First-principles data

When Ti3CoPt2Si3 [P3m1, no. 156] is calculated with MACE-MPA-0 (machine-learned potential), the lowest optical-branch frequency at the BZ center (negative for an imaginary mode) is 41.75 cm^-1.
When K2InH5 [P4/mmm] is calculated with vdW-DF-cx, the lowest optical-branch frequency at the BZ center (negative for an imaginary mode) is 69.21 cm^-1.
We ran DFT-PBEsol on Pd3In [Fm-3m, no. 225] and found that its lowest optical-branch frequency at the BZ center (negative for an imaginary mode) is 130.5 cm^-1.
When Sc2PtGa [P4/mmm, no. 123] is calculated with MACE-MPA-0 (machine-learned potential), the lowest optical-branch frequency at the BZ center (negative for an imaginary mode) is 86.78 cm^-1.
When Li3N [P6/mmm] (+2% biaxial strain in the (0001) plane) is calculated with r2SCAN+D4, the lowest optical-branch frequency at the BZ center (negative for an imaginary mode) is 60.04 cm^-1, the direction-averaged optical dielectric constant is 5.123 and the direction-averaged n(0) is 2.263. In experiments on unstrained Li3N (P6/mmm), the refractive index is 2.12 (at 589 nm).
We ran DFT-PBEsol on Cs2PdTeO6 [P-3m1, no. 164] and found that its lowest optical-branch frequency at the BZ center (negative for an imaginary mode) is 30.08 cm^-1, its direction-averaged optical dielectric constant is 3.819, its direction-averaged n(0) is 1.954 and its birefringence (n_e − n_o) is 0.652.
We ran DFT-r2SCAN on a freestanding sheet of HfZrS2Te2 (+0.5% uniaxial strain in its plane, at right angles to a shortest lattice vector) (remark: doubtful: the k-mesh, or the interpolation on it, may be too coarse) and found that its lowest optical-branch frequency at the BZ center (negative for an imaginary mode) is -107.3 cm^-1.
We ran PET-OMAD-S (machine-learned potential) on Mg2Sn4Se5Te [P3m1, no. 156] and found that its lowest optical-branch frequency at the BZ center (negative for an imaginary mode) is 33.94 cm^-1.
We ran Stillinger-Weber (force field) on Cd2Hg3ZnS6 [Cm, no. 8] and found that its lowest optical-branch frequency at the BZ center (negative for an imaginary mode) is 57.69 cm^-1.
When PtCu5Al4 [P3m1, no. 156] is calculated with EAM (force field), the lowest optical-branch frequency at the BZ center (negative for an imaginary mode) is 24.92 cm^-1.
We ran SevenNet-0 (machine-learned potential) on CuIn2Bi [R3m, no. 160] and found that its lowest optical-branch frequency at the BZ center (negative for an imaginary mode) is 48.88 cm^-1.
We ran DFT-r2SCAN on TaPd2Cu [I4/mmm] and found that its lowest optical-branch frequency at the BZ center (negative for an imaginary mode) is 141.0 cm^-1.
We ran PET-MAD-S 1.6 (machine-learned potential) on Ba2SnIn [Cm, no. 8] and found that its lowest optical-branch frequency at the BZ center (negative for an imaginary mode) is 60.10 cm^-1.
We ran SOGGA on PdTaF6 [Fm-3m, no. 225] and found that its lowest optical-branch frequency at the BZ center (negative for an imaginary mode) is -30.46 cm^-1.
We ran PET-OMat-S (machine-learned potential) on Cs2Rb2AuBr2Cl [P2/m, no. 10] and found that its lowest optical-branch frequency at the BZ center (negative for an imaginary mode) is 27.38 cm^-1.
When SbNi8CuSn2 [P3m1, no. 156] is calculated with PET-OMat-S (machine-learned potential), the lowest optical-branch frequency at the BZ center (negative for an imaginary mode) is 45.85 cm^-1.
When Ba2GaNbO6 [P4/mmm, no. 123] is calculated with DFT-HSE06, the lowest optical-branch frequency at the BZ center (negative for an imaginary mode) is -109.5 cm^-1.
We ran MACE-MPA-0 (machine-learned potential) on K2CdGeO4 [I-4] and found that its lowest optical-branch frequency at the BZ center (negative for an imaginary mode) is 66.79 cm^-1.
When TiWSe4 [P2/m, no. 10] is calculated with rVV10, the lowest optical-branch frequency at the BZ center (negative for an imaginary mode) is 74.89 cm^-1.
When Ta3Nb2CN4 [P3m1, no. 156] is calculated with PET-OMat-S (machine-learned potential), the lowest optical-branch frequency at the BZ center (negative for an imaginary mode) is 79.45 cm^-1.
When In3Al2P4Sb [R3m] is calculated with SevenNet-l3i5 (machine-learned potential), the lowest optical-branch frequency at the BZ center (negative for an imaginary mode) is 45.01 cm^-1.
When Hf2Pt3Ni3 [Pmmm, no. 47] is calculated with MACE-MPA-0 (machine-learned potential), the lowest optical-branch frequency at the BZ center (negative for an imaginary mode) is 88.08 cm^-1.
When HfZr2TiO8 [C222, no. 21] (-1.5% biaxial strain in the (010) plane) is calculated with DFT-PBEsol, the lowest optical-branch frequency at the BZ center (negative for an imaginary mode) is 57.96 cm^-1, the direction-averaged optical dielectric constant is 4.842 and the direction-averaged n(0) is 2.201.
When AgTi4 [R-3m, no. 166] is calculated with DFT-PBEsol, the lowest optical-branch frequency at the BZ center (negative for an imaginary mode) is 60.95 cm^-1.
When Ru5Mn3 [I4/mmm] is calculated with DFT-r2SCAN (remark: not the ground state; doubtful), the lowest optical-branch frequency at the BZ center (negative for an imaginary mode) is 116.7 cm^-1.
When Mn4NbGa3 [I4/mmm, no. 139] is calculated with PET-OMat-S (machine-learned potential), the lowest optical-branch frequency at the BZ center (negative for an imaginary mode) is 113.1 cm^-1.
When PtRu2NiGe4 [Pm, no. 6] is calculated with PET-OMat-S (machine-learned potential), the lowest optical-branch frequency at the BZ center (negative for an imaginary mode) is 81.75 cm^-1.
We ran PET-OMat-S (machine-learned potential) on Ga6AlN3P4 [R3m] and found that its lowest optical-branch frequency at the BZ center (negative for an imaginary mode) is 46.53 cm^-1.
We ran EAM (force field) on TaCo4Au [F-43m, no. 216] and found that its lowest optical-branch frequency at the BZ center (negative for an imaginary mode) is 42.62 cm^-1.
When C10H16O5 [P1, no. 1] (at 2 GPa) is calculated with r2SCAN+D3(BJ), the lowest optical-branch frequency at the BZ center (negative for an imaginary mode) is 75.91 cm^-1.
We ran DFT-PBEsol on KGaSiS4 [I-4, no. 82] and found that its lowest optical-branch frequency at the BZ center (negative for an imaginary mode) is 73.77 cm^-1.
When ScPb2NbO6 [Amm2] is calculated with MACE-MPA-0 (machine-learned potential), the lowest optical-branch frequency at the BZ center (negative for an imaginary mode) is 42.49 cm^-1.